* molybdenum (Mo), vacancy-assisted diffusion of substitutional tantalum on molybdenum sites, path: the lowest for long-range travel: RPBE E<sub>mig</sub> 1.28 eV
* AlClI<sub>2</sub>* → AlClI* + I* step on the Al-terminated γ-TiAl(110) slab: RPBE//rev-vdW-DF2 (remark: this method puts whole depositions too far uphill) reaction energy for separately adsorbed reactants and products -0.07 eV